Within r2SCAN (VASP, on a learned potential's structure, cutoff ev: 450, grain ang: 15, mesh ang: 32, relaxed ang: 11), the Cu Σ5(310) grain boundary (structure 2) with C at interstitial site 2 and S substituted at the tight site is found to have a segregation energy normalized by the number of defects of -0.67 eV and a specific grain-boundary energy of 0.24 J m⁻².

a (10-12) GB in Ru (configuration 2) with one C atom at interstitial site 3 and another replacing Ru at the expanded site was studied in r2SCAN (our DFT code, on a learned potential's structure, coarse mesh), where its segregation energy normalized by the number of defects equals -0.0100 eV and its specific grain-boundary energy equals 1.42 J m⁻².

Within r2SCAN (our DFT code, on a learned potential's structure, mesh ang: 32), a Σ9(221) grain boundary in Cu with C in hole 1 and O for its roomy atom and S for its tight atom is found to have a segregation energy normalized by the number of defects of -0.75 eV and a specific grain-boundary energy of -0.99 J m⁻².

Within r2SCAN (our DFT code, on a learned potential's structure, mesh ang: 45), a Σ9(221) GB in molybdenum containing a monovacancy at the large-volume site is found to have a segregation energy normalized by the number of defects of -0.571 eV and a specific grain-boundary energy of 3.644 J m⁻².

a (11-23) GB in Ru with O inserted in interstice 2 was studied in r2SCAN (VASP, on a learned potential's structure, cutoff ev: 450, mesh ang: 32, semicore: True), where its segregation energy normalized by the number of defects equals -1.90 eV.

a Σ5(310) grain boundary in Mo with C for its tight atom was studied in LDA (VASP, on a learned potential's structure, grain ang: 16, relaxed ang: 10), where its segregation energy normalized by the number of defects equals -2.54 eV.

a Σ3 (110) twist grain boundary in Cu (second configuration) with S at interstitial site 3 and a vacancy at the tight site was studied in HSE06 (VASP, on a learned potential's structure, coarse mesh), where its segregation energy normalized by the number of defects equals -0.91 eV.

a (11-21) grain boundary in Ru with S in hole 1 and S in hole 2 and S for its roomy atom was studied in r²SCAN, where its segregation energy normalized by the number of defects equals -1.86 eV and its excess volume Vex equals 2.00 Å.

Within r2SCAN (VASP, on a learned potential's structure, cutoff ev: 450, mesh ang: 32, semicore: True), the O-doped Mo Σ3(111) grain boundary (interstitial site 1, 2-fold supercell) is found to have a segregation energy normalized by the number of defects of -2.65 eV.

Within PET-MAD (a learned potential), a Σ3(111) grain boundary in Rh with S in hole 1 is found to have a segregation energy normalized by the number of defects of -0.25 eV and an excess volume Vex of 1.59 Å.

Within r²SCAN, a Σ5(310) grain boundary in Cu with O in hole 1 and S for its roomy atom is found to have a segregation energy normalized by the number of defects of -1.24 eV, a specific grain-boundary energy of -0.99 J m⁻² and an excess volume Vex of 1.77 Å.

a Σ17(530) Cu GB (variant 2) with O_i in void 1 was studied in r²SCAN, where its segregation energy normalized by the number of defects equals -1.02 eV, its specific grain-boundary energy equals 0.869 J m⁻², its excess volume Vex equals 0.628 Å and its grain boundary specific resistivity equals 0.502 fΩ m².

a Σ11(113) boundary in Cu with one C interstitial (site 1) per 3-fold supercell was studied in HSE06 (VASP, on a learned potential's structure, coarse mesh), where its segregation energy normalized by the number of defects equals -0.54 eV.

a Σ3(111) tungsten grain boundary in its second configuration, with the compressed atomic site left vacant was studied in PET-MAD (a learned potential, grain ang: 24, relaxed ang: 18), where its segregation energy normalized by the number of defects equals -3.70 eV and its excess volume Vex equals 0.325 Å.

Within r2SCAN (VASP, on a learned potential's structure, cutoff ev: 450, mesh ang: 32), a Cu Σ3(112) grain boundary with a vacancy at the loose site (2-fold supercell) is found to have a segregation energy normalized by the number of defects of -0.137 eV and a specific grain-boundary energy of 1.198 J m⁻².

Within HSE06 (our DFT code, on a learned potential's structure, coarse mesh), a Σ13(510) boundary in copper with carbon occupying interstice 1, the host atom at the loose site replaced by oxygen and the one at the tight site removed is found to have a segregation energy normalized by the number of defects of -0.91 eV.